DFT results

We ran LAK on r²SCAN geometries on an O atom (bonded to 2 In and 2 Ga at 1.91 to 2.23 Å) in amorphous InGaZnO4 (cooled at 3 K/ps) (defect-free, quenched sample 1) (remark: such values missed their lab check; a learned potential made the glass) and found that its ¹⁷O QCC (C_Q) is -1.96 MHz. We ran DFT-r2SCAN on H at an interstitial site in amorphous In-Zn oxide (In:Zn = 2:1 at. ratio) (mean over samples) (remark: a learned potential made the glass; not checked against measurements; the RPA puts such levels lower in energy) and found that its +1/-1 charge-state transition level measured downward from the CBM (each charge at its preferred site, non-hydride configurations excluded at -1) is -1.38 eV. When the reaction H* + H* → H2(g) (recombinative desorption) at neighbouring atoms of two dimers in one row (Ge-H and Ge-H) on H-covered Si0.5Ge0.5(001)-2×1, strained to the lattice of Si (−2.0%) (2.36 nm² cell) is calculated with RPBE//r²SCAN+rVV10 (remark: not checked against measurements; one random arrangement of the alloy), the net reaction energy to the desorbed, separated products is 1.42 eV, the ΔE_r to the adsorbed product state, prior to desorption is 1.44 eV and the product desorption energy is -0.02 eV. We ran r²SCAN+rVV10 on a wurtzite Al0.67Sc0.33N(0001) film sandwiched between N-terminated NbN(111) electrodes under short-circuit conditions (8-cation-layer monodomain film, minority cations ordered in zigzag chains, sharp interfaces, NaCl-type NbN electrodes strained to the film lattice, layer index increasing in the direction of the polarization) (remark: not checked against measurements; the electrode is strained by up to 5.0%; an electrode reconstructed) and found that its average Bader charge of the cations in cation plane 1 is 2.23 e, its average Bader charge of the cations in cation plane 2 is 2.23 e, its average Bader charge of the cations in cation plane 3 is 2.23 e, its average Bader charge of the cations in cation plane 4 is 2.23 e, its average Bader charge of the cations in cation plane 5 is 2.23 e and its average Bader charge of the cations in cation plane 6 is 2.23 e. We ran DFT-HSE06 on O vacancy near the amorphous Al2O3/amorphous InGaZn4O7 interface (5.2 Å into the amorphous Al2O3 from interface 1, total charge 0, reaction: the O vacancy + H2 → 2 H on its cations) (remark: one path at one site in one model; may include a change elsewhere in the stack; not checked against measurements) and found that its final-state energy relative to the isolated neutral site and gas-phase H2 is -0.91 eV. When an O atom (bonded to 1 In and 2 Ga; 2.51 Å from the defect) at an O vacancy (charge +2; the missing O was bonded to 3 In; nearest metals In at 1.9 Å, In at 2.3 Å, In at 2.4 Å, In at 3.1 Å and Ga at 3.2 Å) in indium gallium oxide (amorphous, 1 In per 1 Ga) is calculated with HSE06 on r²SCAN geometries (remark: such values missed their lab check; a learned potential made the glass), the ¹⁷O QCC (C_Q) is 4.26 MHz. We ran r²SCAN+rVV10 + spin-orbit coupling on substitutional defect (O2)_Te in an unsupported 2H-MoTe2 monolayer (remark: such values missed their lab check) and found that its (−/2−) thermodynamic transition level above the valence band edge is 1.70 eV, its (−/2−) thermodynamic transition level below the conduction band edge is -0.66 eV and its vacuum-aligned ε(-1/-2) is -3.25 eV. When the gas-phase dissociation Nb(O)H2 → NbH2 + O is calculated with CCSD(T)//ωB97X-D3(BJ) (remark: not checked against measurements; some of this molecule's thresholds have a large triples correction), the bond dissociation energy at 0 K is 7.95 eV. When hexafluoroacetylacetone (enol) adsorbed on bare α-Al2O3(0001) (molecular adsorption, coverage 0.73 nm⁻²) is calculated with r²SCAN+rVV10 (remark: not checked against measurements; at best metastable, as a reacted form is lower in r2SCAN+rVV10; a bond of the surface opens), the adsorption energy, negative when adsorption is favourable is -1.72 eV. When gaseous GeHI3 (name: triiodogermane) is calculated with ωB97M-V without VV10//ωB97X-D3(BJ) (remark: not checked against measurements), the mean static electronic polarizability ⟨α⟩ is 20.5 Å³. We ran DFT-r2SCAN on a Cl atom occupying a C lattice site adjacent to an interstitial F atom in 4H-carborundum (4H polytype, charge +2, on the C site with 4 Si at 1.89 Å, atom: Cl with 4 Si at 2.13 to 2.51 Å and 1 F at 2.25 Å, part of the defect) and found that its ground-state q_Bader(Cl) is -0.89 e. We ran LDA on rescaled PBEsol geometries on the (210) cubic ruthenium monoaluminide surface (Pm-3m, cubic) (unreconstructed stepped surface with (110) terraces, edge termination ranked second in stability by PBEsol at midpoint chemical potentials, minimum coordination number 8 (on Ru), Al-deficient by 0.5 atoms per period vs. bulk and terraces) (remark: not checked against measurements) and found that its electron work function is 4.7 eV. When the gas-phase reaction e + C2F5Cl → CF2ClCF2 + F⁺ + 2e (parent molecule: chloropentafluoroethane) is calculated with CCSD(T)//ωB97X-D3(BJ), the 0 K thermochemical threshold energy is 22.64 eV. We ran r²SCAN+rVV10 on a pseudomorphic niobium monolayer on molybdenum (110) (remark: the added element's arrangement is assumed) and found that its electron work function is 4.7 eV. We ran r²SCAN+rVV10 on bis(ethylcyclopentadienyl)ruthenium adsorbed on a full inhibitor layer of butanethiol (bound by BuSH + OH* → C4H9S* + H2O; 3.1 per nm²), less one molecule per cell, on amorphous Ta2O5 surface bearing 4.7 OH groups per nm² (lateral cell area: 1.27 nm²) (remark: not checked against measurements; one patch of a glass that a learned potential made; the slab has a lower form) and found that its molecular ΔE_ads (negative for binding) is -1.37 eV. We ran DFT-PBEsol on interstitial Fe diffusion in monoclinic hafnium zirconate (Pc, monoclinic) (an ordered alloy, path: the lowest for long-range travel along one line, charge +3) (remark: a change of spin could lower the barrier; a rival form or path lies close; the supercell may bias an open shell's anisotropy; not checked against measurements) and found that its dE_m/dε for in-plane biaxial strain, (001) plane (ε > 0 in tension) is 53 meV/% and its change in migration barrier per unit tensile strain, uniaxial stress along [100] is 40 meV/%. When atomic N adsorbed on Rh(111) precovered with 4.0 C per nm² (1.01 nm² cell) is calculated with r²SCAN+rVV10//rev-vdW-DF2 (remark: the same calculation in rev-vdW-DF2 missed its lab check on clean surfaces; the slab's lower magnetic state isn't used), the E_f (vs. NH3(g), H2(g)) is 0.91 eV and the change in adsorption energy relative to the clean surface (positive = weaker binding) is 0.56 eV. When the gas-phase reaction Mo(NEt2)5 → Mo(NHEt)(NEt2)4 + C2H4 is calculated with transition-state theory on PBE0-D3(BJ) (remark: not checked against measurements), the decadic logarithm of k∞ in s⁻¹ at a temperature of 200 °C is -15.1, the decadic logarithm of k∞ in s⁻¹ at a temperature of 300 °C is -10.1 and the decadic logarithm of k∞ in s⁻¹ at a temperature of 400 °C is -6.6. We ran r²SCAN-D4//PBE0-D3(BJ) on the gas-phase reaction Y(nPr)3 → YH(nPr)2 + propene (remark: not checked against measurements; the saddle lies below the separated products) and found that its single-step barrier height in enthalpy at 298 K is 59.9 kJ mol⁻¹. When an isolated neutral Ca–Tc atom pair (lowest-energy state found, μ > 0 for Tc(δ+) polarity) is calculated with scalar-relativistic r²SCAN, the dipole moment at R = 0.25 Å is 1.53 D, the dipole moment at R = 0.3 Å is 0.76 D, the dipole moment at R = 0.35 Å is -1.91 D, the dipole moment at R = 0.4 Å is -1.23 D, the dipole moment at R = 0.45 Å is -1.98 D and the dipole moment at R = 0.5 Å is -2.23 D. We ran ωB97X-D3(BJ) on gaseous AlF3(py)⁻ (doublet, anion of: trifluoro(pyridine)aluminium) and found that its Hirshfeld charge on Al is 0.56 e, its Hirshfeld net atomic charge on each fluorine is -0.36 e, its Hirshfeld charge on the pyridine ligand is -0.47 e, its unpaired spin population on aluminum from Hirshfeld analysis is 0.02, its integrated spin density on each F atom (Hirshfeld partitioning) is 0.00 and its Hirshfeld spin population on the pyridine ligand is 0.97. We ran LAK on O interstitial in a stack of amorphous Al2O3 between two TaN(001) electrodes (1.9 Å from the outermost electrode layer at interface 1, areal density 8.0×10¹³ cm⁻²) (remark: one site in one model) and found that its defect-to-electrode electron transfer (Bader charge analysis) is -1.24 and its Bader partial charge of O is -1.58 e. We ran scalar-relativistic r²SCAN on an isolated pair of neutral Br and Sb atoms (lowest electronic state found, spin-unrestricted) and found that its number of spin-up minus spin-down electrons with the atoms 2.2 Å apart is 2 and its number of spin-up minus spin-down electrons with the atoms 2.4 Å apart is 2. We ran r²SCAN-D4//PBE0-D3(BJ) on the gas-phase reaction SiH3(NHMe) → SiH2 + MeNH2 (remark: not checked against measurements) and found that its 298 K reaction enthalpy is 290.8 kJ mol⁻¹. When the reaction H(surface) + 1/2 F2(g) → F(surface) + 1/2 H2(g) on Si(100)(2×1)-H (one H atop each dimer atom) with 5.1 F per nm² substituted for H (lateral cell area of 1.18 nm²) is calculated with r²SCAN+rVV10 (remark: this method missed its lab check on metals), the average reaction energy from zero to this coverage is -3.81 eV. We ran HSE06 on r²SCAN geometries on an In atom (bonded to 5 O; to 4 O without the defect; 3.46 Å from the defect) at interstitial H (charge -1; as H on metal; nearest metals In at 1.9 Å, In at 2.0 Å, In at 2.4 Å, Ga at 2.7 Å and Ga at 3.2 Å) in indium gallium oxide (amorphous, 2 In per 1 Ga) (remark: such values missed their lab check, which had only other elements; a learned potential made the glass; usually not the lowest form at this charge) and found that its ¹¹⁵In quadrupolar coupling constant C_Q is -270 MHz. When the gas-phase reaction InMe2Cl → InMe2 + Cl is calculated with PBE0-D3(BJ), the R(In-Cl_LG) in the reactant, LG = leaving group is 2.374 Å, the overall Wiberg-Mayer bond order between the leaving ligand and the rest of the complex is 0.84, the inverse compliance constant of the breaking bond is 171 N/m, the Q_Bader(L), L = leaving ligand, reactant geometry is -0.66 e and the bond snapping energy (electronic, unrelaxed fragments) is 440 kJ mol⁻¹. We ran DFT-r2SCAN on the recoil ejection of O from the surface of rearranged form of bare monoclinic HfO2(001) (outermost O atom with 2 O-Hf bonds to the surface, recoil along the outward surface normal, 1.06 nm² cell, 0 K) and found that its mean length of its O-Hf bonds to the surface (before the kick) is 1.94 Å, its pre-recoil Bader charge Q_B of the O that receives the kick is -1.20 e and its average net atomic charge (Bader) per Hf atom bonded to it before the recoil is applied is 2.55 e. When P on O's site in alpha-quartz SiO2 (P3221) (net spin 1 μB at charge +2 and 2 μB at charge +1, in a metastable form at charge +1) is calculated with DFT-HSE06 (remark: it has rearranged away from the named sites; one vibration describes it poorly; such values missed their lab check), the HR factor, q = +2, starting at the q = +1 geometry is 47, the effective phonon frequency ħΩ for charge state +2 in the +2/+1 configuration coordinate diagram is 33 meV, the HR factor, q = +1, starting at the q = +2 geometry is 200, the effective phonon frequency ħΩ for charge state +1 in the +2/+1 configuration coordinate diagram is 15 meV and the emission FWHM at 0 K for electron capture in charge state +2 is 0.70 eV. We ran dielectric-dependent range-separated hybrid r²SCAN on interstitial sulfur embedded within a suspended 2H-phase MoS2 monolayer subjected to 2% equibiaxial compression and found that its equilibrium charge state at midgap is 0.00 e, its highest stable charge state is 1 e and its minimum stable defect charge q_min is -1 e. We ran r²SCAN+rVV10 on Sb_2 supported on bare W2N(001) with the tetragonal β-Mo2N structure (putative global minimum, unreacted with the surface) (remark: this method missed its lab check; the slab's magnetism may be an artefact; the surface is metastable, as it has a lower form) and found that its cluster binding energy per atom vs. separated adatoms on the surface (positive = bound) is -1.15 eV, its ΔE for detaching one adatom to infinite separation on the surface is -2.30 eV and its E_b/n relative to isolated gas-phase atoms (positive = bound) is 3.96 eV. When a Ti atom occupying a Si lattice site in beta-trisilicon tetranitride (-2 charge state, spin-1, near-Cs symmetry) is calculated with r²SCAN on HSE06 geometries, the net spin magnetization summed over all N sites is 0.34 electrons, the net spin magnetization summed over all Si sites is 0.27 electrons and the net spin magnetization summed over all Ti sites is 1.40 electrons.